## zinc-blende GaAs [F-43m], B on As's site, in its lowest form at each charge
HSE06 hybrid DFT results
remark: it may have changed its form
ΔE_form (-1% strain, uniaxial stress ∥ [110], q = 0, most stable orientation): -142 meV

## zinc-blende SiGe, point defect Mn_Si, ordered alloy, lowest-energy configuration for each charge state
HSE06 hybrid DFT results
remark: it may have changed its form; not checked against measurements
formation enthalpy change of the defect in charge state -1 with uniaxial loading along [110] to -1% strain, preferred orientation, Fermi energy at the valence-band edge: -117 meV

## Si, point defect Cu_Si, minimum-energy configuration at every charge state
HSE06 hybrid DFT results
remark: it may have changed its form
formation enthalpy change of the defect in charge state -2 with uniaxial loading along [110] to -1% strain, preferred orientation, Fermi energy at the valence-band edge: -222 meV